crystal  symmetry  functional  mean Bader basin volume (Sc) [Å³]  mean Bader basin volume (Te) [Å³]
Sc3Te  Cmcm  r2SCAN  19.3  37.1